{"compound": "aqueous oxidation of the Si-Si bond of SiH3-SiH3 (a cluster model of silicon) by peracetic acid", "system": "3 further explicit waters, etchant at 1 mol/L, one-step oxidation", "method": "DLPNO-CCSD(T)/CBS//B3LYP-D4 plus ωB97M-V/SMD solvation", "remark": "this method missed its lab check", "ΔG‡ at 25 °C (maximum rise in G from the reactants or any prior minimum) [kJ/mol]": 115.1, "log10 of the per-bond transition state theory rate in s⁻¹ at 25 °C in 1 M etchant": -7.4}